Simulation summary

formula	symmetry	case	theory	remark	result
IGZO	P2/m	oxygen vacancy defect, Ga and Zn ordered in rows, charge +2, on the O site with 1 Ga at 1.94 Å and 3 In at 2.21 to 2.23 Å, atom: O with 2 Ga at 1.89 to 1.90 Å and 2 Zn at 2.06 Å, 4.1 Å from the defect	r²SCAN ΔSCF	such values missed their lab check	O 1s BE shift referenced to the same crystallographic site in the pristine host 1.50 eV; O 1s binding energy minus its site-averaged value in the defect-free lattice 1.58 eV; initial-state O 1s binding-energy shift with respect to the corresponding site in the pristine crystal 1.47 eV; final-state relaxation contribution to the O 1s BE shift from the perfect-lattice value at the same site 0.03 eV
dissociation of adsorbed SiH3CH3 into adsorbed SiH2CH3 and H on F-covered, Si-terminated tetragonal MoSi2(112) (14.5 F nm⁻²)	-	1.24 nm² cell	optB88-vdW//rev-vdW-DF2	the same calculation in rev-vdW-DF2 missed its lab check on clean surfaces' barriers; the layer has a lower arrangement that the search missed; the surface itself rearranges; the layer rearranges into a higher form than its reference, and a lower one may exist; may include a further rebuilding of the surface	TS energy vs. gas-phase reactant 0.48 eV
Ni2ZrAl	Fm-3m	r2SCAN structure	HSE06 + Boltzmann transport with a constant mean free path	the same calculation in r2SCAN missed its lab check; the lattice has imaginary phonons at 295 K in one or more functionals	ordinary RH at 295 K (low-field limit, negative if electron-like) 0.017 ×10⁻¹⁰ m³/C
clean germanium-terminated silicon (001) surface, 2×1	-	reaction Al (adatom) + Ge (top layer) → Al (top layer) + Ge (adatom) (an adatom's exchange into the top layer), 2.36 nm² cell	transition-state theory on r²SCAN+rVV10	not checked against measurements	log10[k(400 °C)/s⁻¹] 8.1; log10[k(600 °C)/s⁻¹] 9.2; log10[k(800 °C)/s⁻¹] 9.9; log10[k(1000 °C)/s⁻¹] 10.4
a-In–Ga–Zn–O with cation ratio In:Ga:Zn = 2:1:1	-	Zn atom (bonded to 5 O at 2.00 to 2.27 Å), defect-free, quenched sample 2	HSE06 on r²SCAN geometries	such values missed their lab check; a learned potential made the glass	QCC C_Q for Zn-67 -21.0 MHz
isolated Li⁰–Re⁰ atom pair	-	lowest electronic state found, head-on collision, by centre-of-mass energy	scalar-relativistic Hartree-Fock	not checked against measurements; lacks spin-orbit coupling, which matters here	classical turning point at 3 eV 1.805 angstrom; classical turning point at 10 eV 1.344 angstrom; classical turning point at 30 eV 1.017 angstrom; classical turning point at 100 eV 0.749 angstrom
unimolecular decomposition of the free SI cation to I + S⁺	-	-	ωB97M-V//ωB97X-D3(BJ)	not checked against measurements	reaction energy for dissociation at 0 K 3.48 eV
NaPb3	Pm-3m	r2SCAN structure	HSE06 + Boltzmann transport with a constant mean free path	not checked against measurements	transverse orbital magnetoresistance ratio averaged over three axes for field times mean free path of 100 T nm 2.2 %; transverse orbital magnetoresistance ratio averaged over three axes for field times mean free path of 1000 T nm 42 %; longitudinal orbital magnetoresistance Δρ/ρ at Bℓ = 100 T nm, averaged over three axes 1.1 %; longitudinal orbital magnetoresistance Δρ/ρ at Bℓ = 1000 T nm, averaged over three axes 19 %
H-terminated Si(001)-(2×1) under −3.0% biaxial strain	-	reaction H(g) + H* → H2(g) (abstraction by a radical) at a surface Si atom, 2.22 nm² cell	rev-vdW-DF2//r²SCAN+rVV10	r2SCAN+rVV10 missed its lab check on barriers; no saddle was found	energetic span of the reaction path, desorption included (largest rise from any state to a later one) 0.05 eV
Mo(110), with half a layer of O in threefold hollows (2×1), after adsorbing 7.2 Cl per nm²	-	1.12 nm² cell	r²SCAN+rVV10	a rebuilt layer, which a real surface needn't reach	q_Cl from Bader charge analysis, averaged over added Cl with 3 Mo in the first coordination shell -0.50 e; r(Cl-Mo), average bond length for added Cl atoms bonded to 3 Mo 2.562 angstrom
the gas-phase ion-pair formation e⁻ + C6H5F → C6H4F⁺ (SMILES Fc1[c]cccc1) + H⁻ + e⁻	-	parent molecule: fluorobenzene	PBE0-D3(BJ)//ωB97X-D3(BJ)	not checked against measurements	thermochemical threshold at 0 K 13.18 eV
an isolated pair of neutral Li and Lu atoms	-	lowest electronic state found, classical scattering by the repulsive part of the potential, by centre-of-mass energy	scalar-relativistic PBE0	not checked against measurements	transport cross section at 100 eV 2.13 Å²; transport cross section at 300 eV 1.11 Å²; transport cross section at 1000 eV 0.501 Å²; transport cross section at 3000 eV 0.213 Å²
CuI/θ-CuAl2(001) (Al-terminated)	-	-	detailed balance with unit sticking on rev-vdW-DF2	this method missed its lab check on binding energies	log10 of the thermal desorption rate constant k_des in s⁻¹ at 200 °C -17.3; log10 of the thermal desorption rate constant k_des in s⁻¹ at 300 °C -11.5; log10 of the thermal desorption rate constant k_des in s⁻¹ at 400 °C -7.5
surface reaction Ir(CH3C(O)CC(CH3)O)_ads → Ir_ads + CH3C(O)CC(CH3)O_ads on Ir(211)	-	-	r²SCAN+rVV10//rev-vdW-DF2	the same calculation in rev-vdW-DF2 missed its lab check; no saddle, and the path may rise further	energy barrier of the proposed pathway from the adsorbed reactant 0.63 eV
S in place of one Co atom 0.1 Å below the Co/Si-terminated CoSi(100) surface	-	S relaxes off the site	BEEF-vdW on rescaled rev-vdW-DF2 geometries	the same calculation in rev-vdW-DF2 missed its lab check on pure metals; metastable, as the impurity lies lower away from the site	segregation energy relative to the equivalent site 4.3 Å below the surface (negative if this site is favored) -4.62 eV
gas-phase reaction Zn(NMe2)2 + H2S → Zn(NMe2)(SH) + HNMe2	-	-	transition-state theory on ωB97M-V//PBE0-D3(BJ)	not checked against measurements; the reactants first form a complex; the barrier from the reactants' complex may be much higher	lg(k′/s⁻¹) at 200 °C and 100 Pa coreactant partial pressure, pseudo-first-order 3.8; lg(k′/s⁻¹) at 300 °C and 100 Pa coreactant partial pressure, pseudo-first-order 3.6; lg(k′/s⁻¹) at 400 °C and 100 Pa coreactant partial pressure, pseudo-first-order 3.5
Cl at a subsurface interstitial site of the Al/Ir-terminated IrAl(110) surface	-	2.0 Cl atoms/nm², most stable site 2.15 to 4.3 Å deep	rev-vdW-DF2	a whole plane shifted sideways, so it may depend on the slab's size	Δr_max (host atoms) 0.78 angstrom; host-lattice strain energy 4.91 eV
monoclinic (P21/c) Hf0.5Zr0.5O2 with La on 6.25% of the cation sites and compensating vacancies on 1.56% of the O sites	-	clamped to the polar phase's (111) plane at +1% biaxial strain, in its own lowest orientation, one quasi-random Hf15Zr15La2O63 cell	PBEsol	not checked against measurements	pseudocubic short-axis length 4.960 angstrom; intermediate pseudocubic lattice parameter 5.115 angstrom; pseudocubic long-axis length 5.317 angstrom
amorphous HfO2 with 6.7×10¹⁴ OH/cm²	-	reaction [C6H6N]* + Hf(MeCp)2Me2 → Me* + [C6H6N]Hf(MeCp)2Me (Hf(MeCp)2Me2 = dimethylbis(methylcyclopentadienyl)hafnium) at a full inhibitor layer of aniline (bound by aniline + OH* → C6H6N* + H2O; 4.2 per nm²), less one molecule per cell,, 1.19 nm² cell, gas at 10 Pa	transition-state theory on optB88-vdW//r²SCAN+rVV10	not checked against measurements; from a constrained structure, not a true saddle; one patch of a glass that a learned potential made; with estimated vibrations	log10 of the net rate per site in s⁻¹ at 150 °C, ignoring competing reactions -12.6; log10 of the net rate per site in s⁻¹ at 250 °C, ignoring competing reactions -10.8; log10 of the net rate per site in s⁻¹ at 350 °C, ignoring competing reactions -9.6
β-Si3N4(0001) with 6.0 NH2 and 6.0 NH per nm²	-	etch step (*N)2(*NH)SiF + H2O(g) → (*N)2SiF(OH)···*NH2 (H2O adding across the Si-N back bond (to *NH); biaxially strained by -4%), 1.38 nm² cell	transition-state theory on HSE06-D3(BJ)//r²SCAN+rVV10 with a CCSD(T) cluster correction	r2SCAN+rVV10 missed its lab check on barriers	base-10 logarithm of the reaction rate in s⁻¹ per unoccupied site, starting from the gaseous reactant at 1 Torr and 25 °C -26.6; base-10 logarithm of the reaction rate in s⁻¹ per unoccupied site, starting from the gaseous reactant at 1 Torr and 250 °C -14.5; base-10 logarithm of the reaction rate in s⁻¹ per unoccupied site, starting from the gaseous reactant at 1 Torr and 600 °C -8.0; log₁₀[k(25 °C)/s⁻¹] for reaction from the adsorbed complex -22.9; log₁₀[k(250 °C)/s⁻¹] for reaction from the adsorbed complex -8.4; log₁₀[k(600 °C)/s⁻¹] for reaction from the adsorbed complex -0.7
interstitial O at the Σ7 (321)[-111] symmetric tilt grain boundary in CsCl-type NiAl	-	3.26 solute atoms per nm²	LAK + Landauer transport	the same calculation in r2SCAN missed its lab check on pure metals' clean boundaries; the solute changed the boundary's structure; may not be converged	added area-specific resistance vs. the undoped boundary 0.205 fΩ m²; Sharvin-corrected specific resistance 0.996 fΩ m²; average reflection probability R 51.0 %; Landauer conductance divided by cross-sectional area 0.5119 ×10¹⁵ S/m²
gaseous GeHFCl	-	name: chlorofluorogermyl radical	ωB97M-V//ωB97X-D3(BJ)	-	Ge(4p) character of the hole left by vertical ionisation 40 %; Ge(4s) character of the hole left by vertical ionisation 20 %; Cl(3p) character of the hole left by vertical ionisation 17 %; H(1s) character of the hole left by vertical ionisation 11 %; F(2p) character of the hole left by vertical ionisation 8 %; residual weight of the vertically ionized orbital after projecting out the occupied free-atom shells 4 %
a-In–Ga–Zn–O with cation ratio In:Ga:Zn = 1:3:2	-	Ga atom (bonded to 4 O; 3.88 Å from the defect) at an O vacancy (charge +2; the missing O was bonded to 1 In, 1 Ga and 2 Zn; nearest metals In at 2.4 Å, Zn at 2.5 Å, Zn at 2.8 Å, Ga at 3.0 Å and Ga at 3.3 Å)	HSE06 on r²SCAN geometries	such values missed their lab check; a learned potential made the glass	quadrupole interaction constant C_Q of the ⁷¹Ga nucleus 20.2 MHz
layered hexagonal phase of AlN containing zinc at 12.5% and hafnium at 12.5% of the cation sites, constrained to stay flat	-	stress-free, one quasi-random Al36Zn6Hf6N48 cell	r²SCAN+rVV10	-	volume/cation 21.01 Å3; ratio of the c to the a lattice parameter 1.277
vitreous SiO2	-	reaction Si-O + H2O → Si-OH + H-O of one molecule with one Si-O bond, at one 1.61 Å bond picked for a low transition state, with the attacked Si bonded to 4 O, and the leaving O to 2 Si at an angle of 132° to the bond	r²SCAN+rVV10	barely checked against measurements; a learned potential made the glass; probably about 0.2 eV too low, to judge by coupled cluster on molecules; a higher saddle may lie on the way	energy of the transition state with respect to the separated reactants (free molecule and glass) 0.36 eV; activation energy relative to the molecule's lowest-energy state next to the bond 0.80 eV
the aqueous reaction HF + GeH(GeH3)3 → GeHF(GeH3)2 + GeH4	-	undissociated molecules at 1 mol/L in pure water, no explicit solvent	ωB97M-V/C-PCM//B3LYP-D4	checked against only a few measurements	free-energy change ΔG from reactants to products at 25 °C -13.5 kJ mol⁻¹
Si-N bond scission by aqueous HF in Si(NH2)2F-NHSiH3 (a model cluster for Si3N4)	-	4 further explicit waters, etchant at 1 mol/L, associative path	ωB97M-V/C-PCM//B3LYP-D4	this method missed its lab check; the change with temperature is unreliable; probably overstates the barrier, as another protonated group would leave first; ωB97M-V's Si-N barriers are far below those from measured etch rates	decadic logarithm of the Eyring–Polanyi rate per bond in s⁻¹ at 80 °C with etchant at 1 mol dm⁻³ 3.4
Al/Rh-terminated RhAl(110) with one Rh atom 4.3 Å below the surface replaced by Ni	-	-	BEEF-vdW on rescaled rev-vdW-DF2 geometries	the same calculation in rev-vdW-DF2 missed its lab check on pure metals	substitutional incorporation energy of Ni from its ferromagnetic elemental solid, with the displaced Rh placed in solid Rh 1.10 eV
m-zirconia	-	chlorine-yttrium pair (Cl_O–Y_Zr), charge +4, at a 3-fold site of O, C1 symmetry	RPBE at r²SCAN's lattice	the structure may be metastable in r2SCAN; may depend on the cell's size and k-points	average Cl–O bond length over 2 bonds to the defect Cl 1.912 angstrom
tungsten	Im-3m	H substituting for W in an off-center position	LAK + defect scattering theory	spin-orbit coupling would change it	specific residual resistivity (dilute limit) 17.4 μΩ cm per at.%
OsOCl2 + Cl⁺ + 2e⁻ channel in the electron ionization of gas-phase OsOCl3	-	-	CCSD(T)//ωB97X-D3(BJ)	not checked against measurements; some of this molecule's thresholds have a large triples correction	thermochemical threshold at 0 K 15.31 eV
free-standing (10-11) film of 8 cation layers cut from hexagonal (P-3m1) La2O3	-	indexed on a 3.9 × 3.9 × 6.1 Å cell, bare	r²SCAN+rVV10	not checked against measurements	mean cation Bader charge QB in cation layer 1 from the surface, averaged over the upper and lower faces 2.01 e; mean cation Bader charge QB in cation layer 2 from the surface, averaged over the upper and lower faces 2.08 e; mean cation Bader charge QB in cation layer 3 from the surface, averaged over the upper and lower faces 2.07 e; mean cation Bader charge QB in cation layer 4 from the surface, averaged over the upper and lower faces 2.08 e